Computed values

Calculations on a random mixed crystal of La0.5Bi1.5O2Te (space group I4/mmm) with r²SCAN yield a mixing enthalpy of 5.4 meV atom⁻¹, an enthalpic interaction parameter of 0.072 eV per shared site, a density of 8.63 g/cm3 and an excess volume over the linear Vegard interpolation between end members of 0.1 %.
With r²SCAN, we obtain for the (110) surface of RuO2 (space group P42/mnm) (ending in O over Ru2O2) a scalar surface stress ½ Tr f (positive if tensile) of 1.2 N/m.
With r²SCAN, we obtain for a neutral Al-site vacancy in D0c Pt3Al (Al-rich limit) a formation energy before relaxation of 3.86 eV and a total moment difference (final − initial) of 0.0 Bohr magnetons.
Calculations on the (21-1) surface of Gd3Y13O24 (space group C2) (ending in 3 O over 3 O, 3 O, 3 O and GdY5, from the bulk band edges) with r²SCAN yield an ionization energy of 6.00 eV.
With r2SCAN with HSE06 band edges, we obtain for Li at the Mg position in hexagonal RbMgF3 (4f (1/3, 2/3, z) with z = 0.65) (remark: further charges may be stable) a ZPL position for electron capture by a center of charge 0 of 6.17 eV, a lattice relaxation energy for electron capture by the 0 charge state of 2.47 eV, a mean phonon energy ħω for electron capture at q = 0 of 57 meV, a lower-bound estimate of the Huang–Rhys parameter S for electron trapping in charge state 0 of 43.5, a classical NMP barrier (e⁻ capture, initial charge state 0) of 1.39 eV and a vertical emission energy for radiative electron capture by the 0 state of 3.70 eV.
With HSE, we obtain for the (310) face of K3O(NO2) (space group I4cm) (outermost layer O, subsurface half a plane of N and K, from the bulk band edges) a CBM depth below vacuum of 1.86 eV.
With r²SCAN, we obtain for a random mixed crystal of Pt3In0.75Mn0.25 (space group Pm-3m) a formation energy from the elements of -0.44 eV/atom.
With HSE, we obtain for HgAs2S4 (space group C2/m) a calculated band gap of the monolayer of 2.40 eV.
With HSE, we obtain for an O-site vacancy in Ge(SO3)2 (space group P21/c) (on the 4e position, fractional coordinates 0.28, 0.17, 0.97) a (−1/−2) thermodynamic transition level above the valence band edge of 4.21 eV and a (−1/−2) thermodynamic transition level below the conduction band edge of 0.85 eV.
With r²SCAN, we obtain for the (001) face of L10 CoNi (space group P4/mmm) (outermost layer Co, subsurface Ni) an E_vac − EF of 4.46 eV.
Calculations on the (100) face of alpha-Po (outermost layer Po, subsurface Po) with r2SCAN+rVV10 yield an outward displacement of the outermost Po atoms relative to the slab centre of -0.09 Å.
With HSE, we obtain for the (01-11) face of Ba3HfSn2O9 (space group P-3m1) (outermost layer HfSn2O6, subsurface Ba3O3, from the bulk band edges) an ionization energy of 6.68 eV.